Computed values

PBEsol gives Ge1 Ir1 Pd1 (P4/nmm) a N(E) within ~0.2 eV of EF of 0.672 states/eV per atom.